Computed values

| formula | functional | refractive index | static permittivity | density [g/cm³] |
|---|---|---|---|---|
| SiGeO4 zeolite TON with 0 bridging CF2 groups | PBE-D3 | 1.523 | 4.22 | 2.62 |